orthorhombic LaGaO₃ (Pnma), -0.75% equibiaxial strain in (001) by DFT-PBEsol (remark: without LO-TO splitting) → top zone-centre optical mode 695 1/cm
wurtzite CdSe (P6₃mc), +0.5% equibiaxial strain in (101̄0) by DFT-r2SCAN (remark: without LO-TO splitting) → top zone-centre optical mode 182 1/cm
Al₂At₃ (I4₁/amd) by DFT-r2SCAN (remark: without LO-TO splitting) → top zone-centre optical mode 123 1/cm
AlB2P3 (P3m1), at 4 GPa by PET-OMAD-S (machine-learned potential) (remark: without LO-TO splitting) → top zone-centre optical mode 762 1/cm